Computed values

With PBEsol, we obtain for cubic ordered Zn0.75Cd0.25 (No. 221) a near-Fermi-level density of states (DOS, window half-width ≈ 0.2 eV) of 0.320 states/eV per atom, an unscreened plasma energy averaged over polarisation directions of 11.37 eV and a bulk resistivity × MFP, directional mean of 6.047 10⁻¹⁶ Ω m². Calculations on trigonal SrCaPd2Ga2 (No. 164) with HSE06 yield a near-Fermi-level density of states (DOS, window half-width ≈ 0.2 eV) of 0.524 states/eV per atom. Calculations on tetragonal TaNbAgNi (No. 99) with LDA yield a near-Fermi-level density of states (DOS, window half-width ≈ 0.2 eV) of 0.809 states/eV per atom and a mean Fermi velocity ⟨v_F⟩ of 2.750 10⁵ m/s. Calculations on tetragonal TaVSi2As2 (No. 99) with MS-PBEl yield a near-Fermi-level density of states (DOS, window half-width ≈ 0.2 eV) of 0.236 states/eV per atom. With MS-PBEl, we obtain for orthorhombic TaMoIrPt (No. 47) a near-Fermi-level density of states (DOS, window half-width ≈ 0.2 eV) of 0.464 states/eV per atom and a mean Fermi velocity ⟨v_F⟩ of 6.660 10⁵ m/s. With HSE06, we obtain for monoclinic In2Cu (No. 15) a near-Fermi-level density of states (DOS, window half-width ≈ 0.2 eV) of 0.281 states/eV per atom. Calculations on orthorhombic Ag2GeSiTe4 (No. 42) with PBEsol yield a near-Fermi-level density of states (DOS, window half-width ≈ 0.2 eV) of 0.058 states/eV per atom, a VRH shear modulus G of 14.20 GPa, an E_Hill of 38.04 GPa, a ν_VRH of 0.339, a longitudinal sound speed in the polycrystalline material of 3.170 km s⁻¹ and a transverse acoustic velocity v_T in polycrystalline form of 1.564 km s⁻¹. Calculations on trigonal BaMgAu2Zn2 (No. 164) (using the BaMgAu2Al2 cell parameters) with LDA yield a near-Fermi-level density of states (DOS, window half-width ≈ 0.2 eV) of 0.534 states/eV per atom. Calculations on Au2AgNiIn2 (C2) with PBEsol yield a near-Fermi-level density of states (DOS, window half-width ≈ 0.2 eV) of 0.448 states/eV per atom. With r²SCAN+rVV10, we obtain for A15 V3Ni a near-Fermi-level density of states (DOS, window half-width ≈ 0.2 eV) of 1.380 states/eV per atom. Calculations on fluorite-type LuH2 (shear strain of +4.5% between the [001] and [110] directions) with r2SCAN yield a near-Fermi-level density of states (DOS, window half-width ≈ 0.2 eV) of 0.182 states/eV per atom, a mean Fermi velocity ⟨v_F⟩ of 7.658 10⁵ m/s, an unscreened plasma energy averaged over polarisation directions of 5.257 eV, a bulk resistivity × MFP, directional mean of 13.93 10⁻¹⁶ Ω m², an E_strain of 5.539 meV atom⁻¹ and a tangential stress of 3.810 GPa. With HISS+SOC, we obtain for orthorhombic CuSn2 (No. 58) (using the AuSn2 cell parameters) a near-Fermi-level density of states (DOS, window half-width ≈ 0.2 eV) of 0.365 states/eV per atom. Calculations on orthorhombic Ti3VSi2 (No. 65) with SCAN yield a near-Fermi-level density of states (DOS, window half-width ≈ 0.2 eV) of 0.714 states/eV per atom. Calculations on tetragonal BaCaCu (No. 129) (using the BaCaZn cell parameters) with r2SCAN yield a near-Fermi-level density of states (DOS, window half-width ≈ 0.2 eV) of 0.951 states/eV per atom, an unscreened plasma energy averaged over polarisation directions of 3.478 eV, an ab-plane unscreened plasma frequency of 3.557 eV, a Drude plasma frequency for light polarized along c of 3.313 eV, a bulk resistivity × MFP, directional mean of 18.75 10⁻¹⁶ Ω m² and a bulk resistivity × MFP, basal plane of 17.14 10⁻¹⁶ Ω m². Calculations on cubic AgPdP (No. 216) with vdW-DF-cx yield a near-Fermi-level density of states (DOS, window half-width ≈ 0.2 eV) of 0.529 states/eV per atom and a mean Fermi velocity ⟨v_F⟩ of 7.440 10⁵ m/s. Calculations on tetragonal HfGeS (No. 129) with r²SCAN+rVV10 yield a near-Fermi-level density of states (DOS, window half-width ≈ 0.2 eV) of 0.158 states/eV per atom. Calculations on orthorhombic La2PtCu (No. 38) with PBEsol yield a near-Fermi-level density of states (DOS, window half-width ≈ 0.2 eV) of 0.965 states/eV per atom, a mean Fermi velocity ⟨v_F⟩ of 3.606 10⁵ m/s, a VRH shear modulus G of 16.17 GPa, an E_Hill of 45.12 GPa, a ν_VRH of 0.396 and a longitudinal sound speed in the polycrystalline material of 3.191 km s⁻¹. With WC, we obtain for Sb3Se2 (R-3m) (-3.6% biaxial strain in the (0001) plane) a near-Fermi-level density of states (DOS, window half-width ≈ 0.2 eV) of 0.577 states/eV per atom. Calculations on hexagonal IrCu3 (No. 194) with HSEsol yield a near-Fermi-level density of states (DOS, window half-width ≈ 0.2 eV) of 0.516 states/eV per atom. Calculations on tetragonal Pt2AgCu3 (No. 123) with r2SCAN yield a near-Fermi-level density of states (DOS, window half-width ≈ 0.2 eV) of 0.429 states/eV per atom, an unscreened plasma energy averaged over polarisation directions of 6.832 eV, an ab-plane unscreened plasma frequency of 6.980 eV, a Drude plasma frequency for light polarized along c of 6.528 eV, a bulk resistivity × MFP, directional mean of 8.767 10⁻¹⁶ Ω m² and a bulk resistivity × MFP, basal plane of 8.067 10⁻¹⁶ Ω m². With r2SCAN, we obtain for rhombohedral Fe5Al2 (No. 166) a near-Fermi-level density of states (DOS, window half-width ≈ 0.2 eV) of 0.644 states/eV per atom, a spin polarization around the Fermi energy of -46.65 % and a largest local magnetic moment (spin contribution) of 2.690 μ_B. With r2SCAN, we obtain for orthorhombic IrAgCu2Al4 (No. 35) a near-Fermi-level density of states (DOS, window half-width ≈ 0.2 eV) of 0.268 states/eV per atom. Calculations on Gd2Co2Si5Ge (Amm2) with PBEsol+SOC yield a near-Fermi-level density of states (DOS, window half-width ≈ 0.2 eV) of 0.333 states/eV per atom, a largest local magnetic moment (spin contribution) of 6.696 μ_B and a maximum absolute site-resolved orbital moment m_orb of 0.073 μ_B. With HISS, we obtain for rhombohedral Ta4Mo (No. 166) a near-Fermi-level density of states (DOS, window half-width ≈ 0.2 eV) of 0.776 states/eV per atom, a VRH shear modulus G of 85.11 GPa, an E_Hill of 226.5 GPa, a single-crystal elastic constant C11 of 320.9 GPa, a single-crystal elastic constant C12 of 176.8 GPa and a single-crystal elastic constant C13 of 156.2 GPa.